Simulation summary

[vdW-DF-cx] rhombohedral PbZrO3 (R3m): density = 7.90 g/cm3, signed distance to the hull of all other phases (positive above) = 18 meV per atom [expt.: PbZrO3 (Pbam): density = 8.3 g/cm³]
[r²SCAN+U] MoVCr₂O₈ (Imm2, no. 44): maximum on-site magnetic moment = 2.38 μB, saturation magnetic polarisation Js = 0.66 T, min(E_non-FM) − EFM = 1 meV per magnetic atom
[evGW0] Li₂KF₃ (Cmc2₁, no. 36): computed energy band gap = 12.46 eV
[HSE06] Hf₂Br₃Cl₃ (Cm, no. 8): computed energy band gap = 1.05 eV